Simulation summary

Crystal & Symmetry & System & Theory & Remark & Result \\
\hline
orthorhombic Ge4 Mg1 Ni8 Zn11 & Imm2 & (001) surface plane & RPBE & on the Ni2Zn side of (001), C nearest to Ni, O to Mg & dissociative adsorption barrier of gas-phase CO$_{2}$ (RPBE) 0.54 eV \\
tetragonal Pt5 Sb1 Si1 & P4/mmm & (001) surface plane & RPBE & on (001), nearest to Pt & dissociative adsorption barrier of gas-phase CO$_{2}$ (RPBE) 1.33 eV; RPBE transition-state energy for CO$_{2}$ dissociation 1.33 eV \\
rhombohedral La2 Pd6 Si1 & R$\bar{3}$m & (0001) surface plane & RPBE & on (0001), C next to La and Pd, O to La & dissociative adsorption barrier of gas-phase CO$_{2}$ (RPBE) 1.34 eV; ΔE‡(CO$_{2}$* dissociation, RPBE) 1.66 eV; RPBE transition-state energy for CO$_{2}$ dissociation 1.34 eV \\
orthorhombic Ni13 V3 Zn2 & Cmmm & (010) surface plane & RPBE & on (010), C next to Ni, O to Ni and Zn & dissociative adsorption barrier of gas-phase CO$_{2}$ (RPBE) 1.04 eV; RPBE transition-state energy for CO$_{2}$ dissociation 1.04 eV; RPBE dissociative adsorption energy of CO$_{2}$ (adjacent fragments) 0.22 eV \\